- Rb2U2TiSe6 (space group C2/m): r2SCAN+rVV10 mean Bader basin volume (Rb) 29.1 Å³, mean Bader basin volume (U) 21.3 Å³, mean Bader basin volume (Ti) 11.6 Å³, mean Bader basin volume (Se) 36.6 Å³
- Ca2B8O13(OH)2 (space group P-1): DFT (r2SCAN) mean Bader basin volume (Ca) 12.1 Å³, mean Bader basin volume (H) 2.1 Å³, mean Bader basin volume (B) 1.4 Å³, mean Bader basin volume (O) 14.7 Å³
- CaSc4Pd5 (space group P4/mmm): DFT (r2SCAN) mean Bader basin volume (Ca) 14.1 Å³, mean Bader basin volume (Sc) 10.8 Å³, mean Bader basin volume (Pd) 25.8 Å³
- Sc4Rh2Pt (space group R-3m): DFT (r2SCAN) mean Bader basin volume (Sc) 11.5 Å³, mean Bader basin volume (Rh) 30.2 Å³, mean Bader basin volume (Pt) 25.1 Å³